Computed values

| Formula | Space group | Case | Theory | Result |
|---|---|---|---|---|
| ordered CdS$_{0.5}$Se$_{0.5}$ | P-4m2 | - | vdW-DF2 | mean atomic volume 29.4 Å3/atom |
| BaPd$_5$ | P6/mmm | - | LDA | lowest Γ-point phonon frequency excluding acoustic modes (imaginary reported as negative) 62.72 cm^-1 |
| Ni$_7$Au | P4/mmm | biaxially strained by -1.5% in the (001) plane | SevenNet-l3i5 (machine-learned potential) | total energy per atom referenced to zero strain 3.047 meV/atom; direction-averaged in-plane stress σ$_{ip}$ (positive for tension) -2.881 GPa |
| SrH$_4$As$_2$O$_8$ | P-1 | keeping the CaH$_4$As$_2$O$_8$ lattice | HSE06@PBE | calculated minimum direct band gap 5.854 eV |